Simulation summary

1. amorphous Ga-Zn oxide (Ga:Zn = 1:5), Zn atom (bonded to 4 O at 1.93 to 1.99 Å) (the lower in coupling of 2 such), defect-free, quenched sample 4: r2SCAN with semicore states (remark: such values missed their lab check; a learned potential made the glass) ⁶⁷Zn NMR quadrupolar coupling parameter C_Q 14.4 MHz